Calculated properties

We ran r²SCAN+rVV10//rev-vdW-DF2 on the surface step RuCl₂(CO)₃* + B* → RuCl(CO)₃* + BCl* on the (0001) face of ruthenium (remark: this method puts whole depositions too far uphill) and found that its energy change of the surface reaction, each species adsorbed on its own is -0.49 eV.

When the reaction Mo(CH2CHCH2)Cp(CO)2* → Mo(CH2CHCH)Cp(CO)2* + H* on Mo(110) is calculated with optB88-vdW//rev-vdW-DF2 (remark: this method puts whole depositions too far uphill), the energy change of the surface reaction, each species adsorbed on its own is -1.14 eV.